Simulation summary

formula  symmetry  case  theory  result
ZnPbSeTe  P3m1  two-dimensional crystal, 1 monolayer  HSE06+D3  average nearest-neighbor distance 2.684 Å; vertical distance between the top and bottom atoms 4.992 Å; a-axis length 4.264 Å
PtRuW2  I4/mmm  (100) surface plane, d_slab = 7.8 Å  r2SCAN+SOC  work function 4.77 eV